DFT results

| crystal | system | functional | remark | result |
|---|---|---|---|---|
| amino-functionalized HfO2(001) (monoclinic phase, μ-NH2 coverage 3.8/nm², μ-OH coverage 3.8/nm²) | reaction O-H* + MoF6 → O-MoF5* + HF, 1.06 nm² cell, gas at 10 Pa | transition-state theory on optB88-vdW//r²SCAN+rVV10 | r2SCAN+rVV10 missed its lab check on sticking probabilities; a lower path may exist; includes a surface proton's move; the slab has a lower form | log10 of the net rate per site in s⁻¹, ignoring competing reactions (150 °C) 3.4; log10 of the net rate per site in s⁻¹, ignoring competing reactions (250 °C) 2.7; log10 of the net rate per site in s⁻¹, ignoring competing reactions (350 °C) 2.3; log10 of the net rate per site in s⁻¹, ignoring competing reactions (450 °C) 1.9 |
| clean (0001) surface of cobalt | reaction Mo(NtBu)2(NMe2)2 → Mo(NtBu)(NMe2)2* + NtBu* (Mo(NtBu)2(NMe2)2 = bis(tert-butylimido)bis(dimethylamido)molybdenum), 1.47 nm² cell | optB88-vdW//r²SCAN+rVV10 | not checked against measurements | reaction energy (from the separated reactants to the adsorbed products, with the surface annealed) -3.48 eV |
| OH-terminated 4H-SiC(0001) (one OH per surface Si atom) | reaction O-H* + Hf(MeCp)2Me(OMe) → O-Hf(MeCp)2(OMe)* + CH4 (Hf(MeCp)2Me(OMe) = methoxo(methyl)bis(methylcyclopentadienyl)hafnium), 0.98 nm² cell | rev-vdW-DF2//r²SCAN+rVV10 | r2SCAN+rVV10 missed its lab check on barriers; on the hexagonally stacked one of this polytype's two terraces; the saddle may be that of another motion | activation barrier (from the adsorbed state) 1.16 eV; transition-state energy (relative to the separated reactants) 0.46 eV |
| AlN(0001), with NH2 on three in four of the top Al atoms and NH3 on the rest, carrying the product of N-H* + MoCp2H2 → N-MoH2(C5H5)* + CpH | reaction MoH2(C5H5)* + H2 → MoH3* + CpH, 1.00 nm² cell, gas at 10 Pa | transition-state theory on rev-vdW-DF2//r²SCAN+rVV10 | not checked against measurements; a higher saddle may lie on the way; a spin crossing wasn't calculated; the polar slab has an unscreened field; the precursor's own reaction is doubtful; the product can fall back, so it assumes a further step that takes 1 s | log10 of the net rate per site in s⁻¹, ignoring competing reactions (150 °C) -12.5; log10 of the net rate per site in s⁻¹, ignoring competing reactions (250 °C) -11.7; log10 of the net rate per site in s⁻¹, ignoring competing reactions (350 °C) -11.5; log10 of the net rate per site in s⁻¹, ignoring competing reactions (450 °C) -9.4 |
| bare W(110) | HfCl4 adsorbed on a full inhibitor layer of 1-octanethiol (bound by OctSH → C8H17S* + ½ H2; 6.1 per nm²), less one molecule per cell,, 1.48 nm² cell, gas at 10 Pa | transition-state theory on rev-vdW-DF2//r²SCAN+rVV10 | not checked against measurements; with estimated vibrations | log10 of the equilibrium fractional coverage by the intact molecule, ignoring reactions (250 °C) -11.3 |
| a-SiO2 (4.1 OH/nm²) | (1,3-cyclohexadiene)(methylcyclopentadienyl)iridium adsorbed, 1.45 nm² cell, gas at 10 Pa | transition-state theory on optB88-vdW//r²SCAN+rVV10 | not checked against measurements; one patch of a glass that a learned potential made; the slab has a lower form | log10 of the equilibrium fractional coverage by the intact molecule, ignoring reactions (250 °C) -2.6 |
| TiN(100) (clean surface) | bis(ethylcyclopentadienyl)ruthenium adsorbed on a full inhibitor layer of ethanethiol (bound by EtSH → C2H5S* + ½ H2; 5.0 per nm²), less one molecule per cell,, 1.78 nm² cell | r²SCAN+rVV10 | - | shortest distance from the molecule's H to the surface's Ti 2.51 Å; height of the precursor's Ru above the undisturbed layer's top heavy atom 1.8 Å; net Bader charge of the adsorbed molecule -0.04 e |
| clean (0001) surface of ruthenium | bis(ethylcyclopentadienyl)ruthenium adsorbed on a full inhibitor layer of octylphosphonic acid (bound by OctPO3H2 → PC8H18O3* + ½ H2; 5.7 per nm²), 1.57 nm² cell | r²SCAN+rVV10 | not checked against measurements; includes a rearrangement of the surface | molecular adsorption energy (negative if bound) -0.46 eV |
| bare TiC(100) | reaction RuCp2 → C10H9Ru* + H* (by C-H scission; RuCp2 = bis(cyclopentadienyl)ruthenium), 1.21 nm² cell, gas at 10 Pa | transition-state theory on optB88-vdW//r²SCAN+rVV10 | r2SCAN+rVV10 missed its lab check on sticking probabilities; the product can fall back, so it assumes a further step that takes 1 s | log10 of the net rate per site in s⁻¹, ignoring competing reactions (150 °C) -2.5; log10 of the net rate per site in s⁻¹, ignoring competing reactions (250 °C) -2.0; log10 of the net rate per site in s⁻¹, ignoring competing reactions (350 °C) -2.8; log10 of the net rate per site in s⁻¹, ignoring competing reactions (450 °C) -4.2 |
| a-TiO2 (4.1 OH/nm²) after the reaction O-H* + Mo(NMe2)4 → O-Mo(NMe2)3* + HNMe2 | H2 adsorbed, 1.46 nm² cell | rev-vdW-DF2//r²SCAN+rVV10 | not checked against measurements; one patch of a glass that a learned potential made; the precursor's own reaction is doubtful | molecular adsorption energy (negative if bound) -0.05 eV |
| a-Al2O3 (7.2 OH/nm²) | reaction O-H* + MoO2Cl2 → O-MoO2Cl* + HCl at a full inhibitor layer of butylsilane (bound by SiH3(nBu) + H* → SiC4H11* + H2; 2.7 per nm²), 1.11 nm² cell, gas at 10 Pa | transition-state theory on optB88-vdW//r²SCAN+rVV10 | not checked against measurements; one patch of a glass that a learned potential made; the slab has a lower form; with estimated vibrations | Arrhenius activation energy of the reaction from the adsorbed state (400 °C) 0.39 eV; log10 of the rate constant of the reaction from the adsorbed state in s⁻¹ (400 °C) 10.3; log10 of the reverse rate constant in s⁻¹ (400 °C) 10.3; Arrhenius activation energy of desorption of the gaseous product (400 °C) 0.43 eV; log10 of the rate constant of desorption of the gaseous product in s⁻¹ (400 °C) 12.7; log10 of the reaction probability per collision (400 °C) -1.7 |
| amorphous WO3 with 4.1 × 10¹⁴ OH/cm² (model of W native oxide) | HfCl4 adsorbed on a full inhibitor layer of butylphosphonic acid (bound by BuPO3H2 + OH* → PC4H10O3* + H2O; 1.4 per nm²), less one molecule per cell,, 1.46 nm² cell | transition-state theory on HSE06-D3(BJ)//r²SCAN+rVV10 | not checked against measurements; one patch of a glass that a learned potential made; with estimated vibrations | Arrhenius activation energy of molecular desorption (250 °C) 1.25 eV; log10 of the rate constant of molecular desorption in s⁻¹ (150 °C) 2.3; log10 of the rate constant of molecular desorption in s⁻¹ (250 °C) 5.2; log10 of the rate constant of molecular desorption in s⁻¹ (350 °C) 7.1 |